r2SCAN+U+rVV10 gives Cs2Ni5Mn2Al2O14 (P-1) a theoretical least direct gap of 1.91 eV.
HSE06 predicts that Tl2MoO6 (P2/c) has a theoretical least direct gap of 2.80 eV.
HSEsol predicts that olivine-type CaYGaO4 has a theoretical least direct gap of 5.37 eV, a density of 4.55 g/cm³ and an energy above competing phases of -13 meV/atom.
HSE06 gives Na17Li3H2(CH3)2(CN2)8 (P1) a theoretical least direct gap of 4.96 eV.
r2SCAN predicts that CaMoTeO6 (P-421m) has a theoretical least direct gap of 3.61 eV.
HSE06 gives VO2F·H2O (Pc) a theoretical least direct gap of 3.64 eV.
HSE06 gives Be3SeS2 (Pmn21) a theoretical least direct gap of 3.11 eV, a theoretical band gap with spin-orbit coupling of 3.06 eV, a density of 3.10 g/cm³ and an energy above competing phases of 14 meV/atom.
HSE06 gives (COS)(CO2)5 (P21) a theoretical least direct gap of 6.39 eV.
HSE06 predicts that LiMg2ZnInO5 (Cm) has a theoretical least direct gap of 4.58 eV.
HSE06 gives BaGeP2 (P41212) a theoretical least direct gap of 1.55 eV.
HSE06 predicts that Ba3SiTe5 (I4/mcm) has a theoretical least direct gap of 0.97 eV.
HSE06 gives ThB4O8 (C2/m) a theoretical least direct gap of 5.94 eV, a density of 5.65 g/cm³ and an energy above competing phases of 26 meV/atom.
HSE06 predicts that Be2GaPN4 (I-42m) has a theoretical least direct gap of 4.73 eV.
HSE06 gives bixbyite-type Zr2ON2 (Ibca) a theoretical least direct gap of 2.90 eV, a theoretical band gap with spin-orbit coupling of 2.74 eV, a density of 5.84 g/cm³ and an energy above competing phases of 11 meV/atom.
r2SCAN+rVV10 predicts that LaBiO2Te (Cmcm) has a theoretical least direct gap of 1.60 eV.
HSE06 predicts that Ba2C3 (C2/m) has a theoretical least direct gap of 1.71 eV and a theoretical band gap with spin-orbit coupling of 1.10 eV.
PBE0 gives Cs4TlPb2BiF12 (R-3) a theoretical least direct gap of 5.35 eV, a theoretical band gap with spin-orbit coupling of 4.43 eV, a density of 5.62 g/cm³ and an energy above competing phases of 5 meV/atom.
HSE06 gives Sr10AgO2(PO4)6 (P-3) a theoretical least direct gap of 1.46 eV.
HSE06 predicts that BaZn2B3As2N3 (P321) has a theoretical least direct gap of 1.51 eV and a theoretical band gap with spin-orbit coupling of 1.34 eV.
HSE06 predicts that SrBe2P2 (I4/mmm) has a theoretical least direct gap of 1.49 eV, a density of 3.33 g/cm³ and an energy above competing phases of -118 meV/atom.
HSE06 predicts that MgNiO3 (R-3) has a theoretical least direct gap of 3.19 eV.
HSE06 gives InP3N6 (I-42d) a theoretical least direct gap of 4.62 eV and a theoretical band gap with spin-orbit coupling of 4.53 eV.
HSE06 predicts that Zn5OS4 (I-4) has a theoretical least direct gap of 2.47 eV.
HSE06 predicts that Re2TcI9 (P21/m) has a theoretical least direct gap of 1.24 eV and a theoretical band gap with spin-orbit coupling of 1.08 eV.
HSEsol predicts that CaAl2As2 (P63/mmc) has a theoretical least direct gap of 1.84 eV, a density of 3.56 g/cm³ and an energy above competing phases of 24 meV/atom.
HSE06 predicts that CeThO4 (Fd-3m) has a theoretical least direct gap of 3.60 eV.
PBE0 predicts that LaYSc2O6 (Pmc21) has a theoretical least direct gap of 6.85 eV, a theoretical band gap with spin-orbit coupling of 6.84 eV, a density of 5.40 g/cm³ and an energy above competing phases of 25 meV/atom.
HSE06 predicts that K3TlSnS4 (P-43n) has a theoretical least direct gap of 3.24 eV and a theoretical band gap with spin-orbit coupling of 3.03 eV.
HSE06 predicts that rock-salt MgS (Fm-3m) has a theoretical least direct gap of 4.93 eV.
HSE06 gives La2NdCuAl2O9 (P2/c) (remark: 4f levels left out) a theoretical least direct gap of 2.22 eV.
HSE06 predicts that berlinite (AlPO4) has a theoretical least direct gap of 7.91 eV.
HSE06 gives Li5Ga4Al11O10N10 (Pmc21) a theoretical least direct gap of 5.01 eV, a theoretical band gap with spin-orbit coupling of 5.01 eV, a density of 3.63 g/cm³ and an energy above competing phases of 36 meV/atom.